{"compound": "NaU2Hf4P7", "space_group": "P-6m2", "method": "r2SCAN meta-GGA", "E_compound − E_competing phases [meV/atom]": 19, "density of states at the Fermi level [per eV per atom]": 0.37}
{"compound": "mercury titanate (HgTiO3)", "space_group": "C2/m", "method": "r2SCAN meta-GGA", "E_compound − E_competing phases [meV/atom]": 19}
{"compound": "BeCN2", "space_group": "P-3c1", "method": "r2SCAN meta-GGA", "E_compound − E_competing phases [meV/atom]": 23}
{"compound": "KPb12MoS14", "space_group": "P1", "method": "r2SCAN+rVV10", "E_compound − E_competing phases [meV/atom]": 41}
{"compound": "Mg3Ni4ScTi8O24", "space_group": "R-3", "method": "r2SCAN meta-GGA", "E_compound − E_competing phases [meV/atom]": 44, "crystal binding energy relative to isolated atoms [eV/atom]": 6.21}
{"compound": "SrBiO3", "space_group": "R-3", "method": "r2SCAN meta-GGA", "E_compound − E_competing phases [meV/atom]": 22}
{"compound": "Hf2Nb4Ge6Sb5Te", "space_group": "P4mm", "method": "r2SCAN meta-GGA", "E_compound − E_competing phases [meV/atom]": 25, "density of states at the Fermi level [per eV per atom]": 0.29}
{"compound": "La31SnO32Se8S16", "space_group": "Cm", "method": "r2SCAN meta-GGA", "E_compound − E_competing phases [meV/atom]": 19, "crystal binding energy relative to isolated atoms [eV/atom]": 6.29}
{"compound": "Mn2Rh4GaBi2", "space_group": "Cmcm", "method": "r2SCAN meta-GGA", "E_compound − E_competing phases [meV/atom]": 181, "density of states at the Fermi level [per eV per atom]": 0.47}
{"compound": "BiSc3(BO3)4", "space_group": "C2/c", "method": "r2SCAN meta-GGA", "E_compound − E_competing phases [meV/atom]": -1}
{"compound": "copper indium diselenide (CuInSe2)", "space_group": "P2/m", "method": "r2SCAN+rVV10", "E_compound − E_competing phases [meV/atom]": 54}
{"compound": "Na2Ni2Mo3O12", "space_group": "Pna2_1", "method": "r2SCAN+U", "E_compound − E_competing phases [meV/atom]": -10}
{"compound": "SiAs2Te4", "space_group": "P42/m", "method": "r2SCAN+rVV10", "remark": "with spin-orbit coupling", "E_compound − E_competing phases [meV/atom]": 42}
{"compound": "ThCo3", "space_group": "R-3m", "method": "r2SCAN meta-GGA", "E_compound − E_competing phases [meV/atom]": 28, "density of states at the Fermi level [per eV per atom]": 0.63}
{"compound": "CaTi2O5", "space_group": "Pnma", "method": "HSE06 hybrid DFT", "E_compound − E_competing phases [meV/atom]": 10}
{"compound": "AgBi23Al8O48", "space_group": "Pm", "method": "r2SCANh", "remark": "with spin-orbit coupling", "E_compound − E_competing phases [meV/atom]": 116}